Simulation summary

compound  system  method  remark  work function of the uncoated surface [eV]
clean Cu(100) single-crystal surface  ordered monolayer of the thiol C4H10S (R-SH → RS* + ½ H2, R = butyl), molecules packed at 3.94 per nm², 1 to a cell  optB88-vdW on rev-vdW-DF2 geometries  not checked against measurements; noisy by about 0.05 eV  4.82